We ran r²SCAN on Hf₂CSe MAX phase and found that its closest Hf–C contact distance is 2.30 angstrom and its closest Hf–Se contact distance is 2.77 angstrom.

We ran r²SCAN+U on KVMo2O8 (space group C2/c) and found that its closest Mo–O contact distance is 1.72 angstrom, its closest V–O contact distance is 1.96 angstrom and its closest K–O contact distance is 2.74 angstrom.